First-principles data

clean (0001) facet of Ru, reaction [C3H7O]* + Ru(EtCp)2 → EtCp* + [C3H7O]Ru(EtCp) (Ru(EtCp)2 = bis(ethylcyclopentadienyl)ruthenium) at a full inhibitor layer of isopropanol (bound by iPrOH → C3H7O* + ½ H2; 3.8 per nm²), 1.57 nm² cell, gas at 10 Pa / transition-state theory on r2SCAN+rVV10 (remark: not checked against measurements; from a constrained structure, not a true saddle; the products lie above the transition state; the separated products may be too high; the top may be a constrained point on the way into the layer; with estimated vibrations) / log₁₀ of the net reaction rate per surface site (s⁻¹) at 150 °C, side reactions ignored -18.6 / log₁₀ of the net reaction rate per surface site (s⁻¹) at 250 °C, side reactions ignored -14.4 / log₁₀ of the net reaction rate per surface site (s⁻¹) at 350 °C, side reactions ignored -11.9
MgCp2 adsorbed on hydroxylated monoclinic ZrO2(-111), with 4.5 bridging OH per nm², coverage 0.75 per nm², intact / r2SCAN+rVV10 (remark: partly dissociated, with a bond stretched by over 18%; a bond of the surface opens) / minimum C-Zr distance between adsorbate C and surface Zr 2.68 Å / minimum Mg-O distance between adsorbate Mg and surface O 2.00 Å / largest Mg-C bond length change, adsorbed minus free molecule 1.106 Å / largest C-C bond length change upon adsorption -0.031 Å / largest C-H bond length change, adsorbed minus free molecule 0.010 Å
the gas-phase dissociation Mo(O)EtCl⁻ (rearranged) → Mo(O)Et⁻ + Cl / ωB97M-V//ωB97X-D3(BJ) (remark: not checked against measurements; a ground state's spin is unsure) / 0 K dissociation energy 6.11 eV
Cu_n cluster (n = 4) on Si(100)-(2×1) precovered with one NH₂ + H pair per dimer, all NH₂ on a single side of the dimer row, lowest form found, unreacted with the surface / rev-vdW-DF2 (remark: the same calculation in r2SCAN+rVV10 missed its lab check; may include a change of the surface itself; an atom lies within the surface; rests on an intact structure that is metastable against reacting with the surface) / energy per atom above the bulk-metal reference 1.11 eV / binding energy per atom relative to free atoms (positive = bound) 2.49 eV / splitting energy into 2-atom + 2-atom adsorbed clusters 0.61 eV
isolated system of one neutral lithium atom and one neutral krypton atom, lowest electronic state found, relative to the separate atoms / scalar-relativistic r2SCAN (remark: not checked against measurements) / interaction energy at a separation of 2.4 Å 0.258 eV / interaction energy at a separation of 2.6 Å 0.165 eV / interaction energy at a separation of 2.8 Å 0.113 eV / interaction energy at a separation of 3 Å 0.079 eV / interaction energy at a separation of 3.25 Å 0.046 eV
single indium adatom on suspended monolayer SnS₂ (1T polytype) without defects, where it lands, in a periodic sheet of 48 atoms / HSE06+rVV10 on r2SCAN+rVV10 geometries (remark: the spin state depends on the k-mesh) / HOMO energy referenced to vacuum at the atom-bearing face -4.95 eV / E_LUMO − E_vac (atom side) -4.68 eV
cyclo[CH(SiI₂)CHCHCHCH]* → cyclo[CH(SiI)CHCHCHCH]* + I* on CsCl-type RuSi(110) with mixed Ru/Si termination / harmonic transition-state theory on RPBE//rev-vdW-DF2 / 200 °C forward rate constant, log10(k/s⁻¹) 10.0 / 300 °C forward rate constant, log10(k/s⁻¹) 10.4 / 400 °C forward rate constant, log10(k/s⁻¹) 10.7 / log10 of the site-normalized backward rate constant in s⁻¹ at unit coverages, 300 °C 6.4
Si₂Zr (Cmcm), (021) surface plane, outer planes as cut: Zr/Si/Si/Si at depths of 0.0/0.7/1.0/2.0 Å, axes: 3.7 × 14.8 × 3.7 Å / RPBE//rev-vdW-DF2 (remark: not checked against measurements) / surface energy 2.02 J/m2